DFT results

Zn₂Ag₂La, slab model of the (100) surface, thickness: approx. 8 Å, indexing: ordered cell, substitution: Cu for outermost Ag
functional: DFT-r2SCAN
calculated band-gap energy: 0.0 eV

Sc3Ti5N8 [R-3m], neutral N vacancy (next to 3 Sc and 3 Ti), 32-atom cell
functional: HISS
DOS near E_F (about ±0.4 eV): 0.272 states/eV per atom

AlLi₅S₄ [P2₁/m, no. 11], neutral Al-on-S antisite defect (site 2 of 3), pure-element reservoirs, 40-atom supercell
functional: r2SCAN+rVV10
defect formation enthalpy ΔH_f: 6.6 eV

(001)-oriented AgScTe₂ surface [P4̄2₁m, no. 113], film thickness 18.2 Å
functional: mBEEF
E_vac − E_VBM: 5.2 eV

NiCu2Al [I4/mmm]
functional: DFT-PBEsol
cell volume per atom: 12 Å^3/atom

(001)-oriented AgY₂Se surface [Cmcm, no. 63], film thickness 8.3 Å
functional: DFT-r2SCAN
surface energy: 1.1 J/m²

Y2Sc5GaN8 [C222], neutral N interstitial, 32-atom cell, from the pure elements
functional: DFT-HSE06
remark: doubtful: it includes the strain energy of another functional's geometry
defect formation enthalpy ΔH_f: 1.8 eV

AlMg₃Ba₂ [R3̄m, no. 166], neutral vacancy on the Al sublattice, pure-element reservoirs, 24-atom supercell
functional: DFT-HSE06
remark: doubtful: it includes the strain energy of another functional's geometry
defect formation enthalpy ΔH_f: 0.8 eV

Mg₃BN₃ [P4/mmm, no. 123], O atom occupying a N lattice site (6-fold site), 1 out of 24
functional: DFT-HSE06
calculated widest DOS gap near the Fermi level E_F: 1.139 eV
calculated HOMO-LUMO gap: 0.000 eV

Nb₃ON₂ [P4/mmm, no. 123]
functional: DFT-PBEsol
DOS near E_F (about ±0.4 eV): 0.486 states/eV per atom

(110)-oriented AlWTaTi surface [F4̄3m, no. 216], film thickness 9.0 Å
functional: DFT-r2SCAN
surface energy: 2.4 J/m²

AlInS₃, Se atom occupying a S lattice site (site 1 of 3) in a sheet, 1 out of 24
functional: DFT-HSE06
electron affinity χ: 4.3 eV

CaAg2Se2 [P-3m1]
functional: DFT-PBEsol
remark: without LO-TO splitting
maximum zone-center phonon frequency (no LO-TO splitting): 190 1/cm

SnPt₄Ca₂Si₃ [P4̄m2, no. 115], neutral vacancy on the Si sublattice (5-fold site), 30 atoms/cell
functional: DFT-r2SCAN
mean radial displacement of the defect's first coordination shell (positive outward): 0.070 angstrom
largest atomic shift in the host crystal: 0.423 angstrom

(110)-oriented NiYLa₂ surface [P4mm, no. 99], film thickness 9.8 Å
functional: vdW-DF
work function: 2.1 eV

(100)-oriented CrMo₈W₂ surface [C2/m, no. 12], film thickness 7.6 Å
functional: BEEF-vdW
calculated band-gap energy: 0.0 eV

AuMgF₅ [P1̄, no. 2], neutral vacancy on the Au sublattice, pure-element reservoirs, 28-atom supercell
functional: DFT-r2SCAN
remark: doubtful: it includes the strain energy of another functional's geometry
defect formation enthalpy ΔH_f: 6.6 eV

CaCu2O3 [Pmmn], Sb substituting for Ca, 1 in 8
functional: DFT-r2SCAN
DOS near E_F (about ±0.4 eV): 0.297 states/eV per atom

(100)-oriented Cu₂NiSi surface [I4̄m2, no. 119], film thickness 7.2 Å
functional: DFT-r2SCAN
work function: 4.8 eV

Ti4AuZnC2 [P-6m2], Si substituting for C, 1 in 8
functional: BEEF-vdW
remark: doubtful: it includes the strain energy of another functional's geometry
energy of substitution: 3.1 eV

PtCs₂F₄Br₂ [I4/mmm, no. 139]
functional: DFT-PBEsol
formation energy: -1.8 eV per atom

(100)-oriented Cu₂CoZr surface [I4/mmm, no. 139], film thickness 3.6 Å
functional: DFT-HSE06
work function: 3.6 eV

Ir3Ni [P4/mmm], neutral Ni vacancy, 32-atom cell
functional: r2SCAN+SOC
DOS near E_F (about ±0.4 eV): 1.045 states/eV per atom

(110)-oriented SnRhZrLi surface [F4̄3m, no. 216], film thickness 4.5 Å
functional: r2SCAN+rVV10
remark: doubtful: it includes the strain energy of another functional's geometry
surface energy: 1.7 J/m²